Calculated properties

| Crystal | Symmetry | Theory | Calculated band gap [eV] |
|---|---|---|---|
| VNbY2O8 | I-4m2 | TASK | 4.23 |